Calculated properties

Crystal	Space group	System	Theory	Remark	Result
Ti₂AlC	P6₃/mmc, No. 194	MAX-phase structure, in tension along [2-1-10], other stresses relaxed	r2SCAN meta-GGA	-	lateral strain in the [0001] direction at 15% elongation -2.6 %; lateral strain in the [0001] direction at 17.5% elongation -3.0 %; lateral strain in the [0001] direction at 20% elongation -3.4 %; lateral strain in the [0001] direction at 21.2% elongation -3.7 %; lateral strain in the [0001] direction at 22.5% elongation -3.9 %
VC	Fm-3m, No. 225	in tension along [100], other stresses relaxed	r2SCAN meta-GGA	past the first instability in r2SCAN	lateral strain normal to both the tensile axis and [010] at 5% elongation -0.8 %; lateral strain normal to both the tensile axis and [010] at 7.5% elongation -1.2 %; lateral strain normal to both the tensile axis and [010] at 10% elongation -1.5 %; lateral strain normal to both the tensile axis and [010] at 12.5% elongation -1.8 %; lateral strain normal to both the tensile axis and [010] at 15% elongation -2.1 %; lateral strain normal to both the tensile axis and [010] at 17.5% elongation -2.4 %
Pd	Fm-3m	in tension along [111], other stresses relaxed	r2SCAN meta-GGA	a lower, probably false magnetic state was set aside; past the first instability in r2SCAN	lateral strain in the [1-10] direction at 10% elongation -2.5 %; lateral strain in the [1-10] direction at 12.5% elongation -2.8 %; lateral strain in the [1-10] direction at 15% elongation -3.1 %; lateral strain in the [1-10] direction at 17.5% elongation -3.4 %; lateral strain in the [1-10] direction at 18.8% elongation -3.5 %; lateral strain in the [1-10] direction at 20% elongation -3.6 %
SiO₂	P4₁2₁2, No. 92	α-cristobalite structure, in tension along [110], other stresses relaxed	r2SCAN meta-GGA	the structure may change to another form before the highest stress; past the first instability in r2SCAN	lateral strain in the [001] direction at 15% elongation 3.3 %; lateral strain in the [001] direction at 15.3% elongation 3.2 %; lateral strain in the [001] direction at 15.6% elongation 3.2 %; lateral strain in the [001] direction at 16.2% elongation 3.0 %; lateral strain in the [001] direction at 17.5% elongation 2.4 %; lateral strain in the [001] direction at 20% elongation 1.4 %
TiAl	P4/mmm, No. 123	L10 structure, in compression along [100], other stresses relaxed	r2SCAN meta-GGA	run without spin, though a magnetic state lies lower at the highest stress	strain perpendicular to both the compression axis and [010] at 0.8% axial shortening 0.3 %; strain perpendicular to both the compression axis and [010] at 2% axial shortening 0.7 %; strain perpendicular to both the compression axis and [010] at 4% axial shortening 1.6 %; strain perpendicular to both the compression axis and [010] at 6% axial shortening 2.5 %; strain perpendicular to both the compression axis and [010] at 8% axial shortening 3.4 %; strain perpendicular to both the compression axis and [010] at 10% axial shortening 4.5 %
TiSi2	Cmcm	C49 structure, axes a < c < b, in tension along [001], other stresses relaxed	r2SCAN meta-GGA	-	lateral strain in the [100] direction at 1% elongation -0.3 %; lateral strain in the [100] direction at 2.5% elongation -0.7 %; lateral strain in the [100] direction at 5% elongation -1.3 %; lateral strain in the [100] direction at 7.5% elongation -2.0 %; lateral strain in the [100] direction at 10% elongation -2.7 %; lateral strain in the [100] direction at 12.5% elongation -3.3 %
SrF₂	Fm-3m, No. 225	fluorite-type structure, in tension along [111], other stresses relaxed	r2SCAN meta-GGA	-	lateral strain normal to both the tensile axis and [1-10] at 1% elongation -0.3 %; lateral strain normal to both the tensile axis and [1-10] at 2.5% elongation -0.7 %; lateral strain normal to both the tensile axis and [1-10] at 5% elongation -1.4 %; lateral strain normal to both the tensile axis and [1-10] at 7.5% elongation -2.0 %; lateral strain normal to both the tensile axis and [1-10] at 10% elongation -2.6 %; lateral strain normal to both the tensile axis and [1-10] at 12.5% elongation -3.0 %
TaN	P-62m, No. 189	ε-phase structure, in tension along [2-1-10], other stresses relaxed	r2SCAN meta-GGA	-	lateral strain normal to both the tensile axis and [0001] at 1% elongation -0.3 %; lateral strain normal to both the tensile axis and [0001] at 2.5% elongation -0.8 %; lateral strain normal to both the tensile axis and [0001] at 5% elongation -1.5 %; lateral strain normal to both the tensile axis and [0001] at 7.5% elongation -2.3 %; lateral strain normal to both the tensile axis and [0001] at 10% elongation -2.9 %; lateral strain normal to both the tensile axis and [0001] at 12.5% elongation -3.6 %